{"formula": "orthorhombic ZrO2 (Pca21, No. 29) with 12.5% of its cations replaced by Al, one (001) cation plane being filled before the adjacent one is started, and 3.12% of its O sites left vacant to balance the charge", "case": "stress-free Zr28Al4O62 supercell, uniform ferroelectric switching through the tetragonal phase", "xc": "r²SCAN+rVV10", "remark": "not checked against measurements; the polar phase is strongly distorted; the reversed state isn't stable", "barrier to the t-phase [meV per formula unit]": 7.6}